Simulation summary

compound & system & method & lowest Hirshfeld spin population on one isopropoxo ligand & highest Hirshfeld spin population on one isopropoxo ligand \\
\hline
gaseous Y(OH)(OiPr)2⁺ & doublet, cation of: hydroxodiisopropoxoyttrium & ωB97X-D3(BJ) & 0.01 & 0.97 \\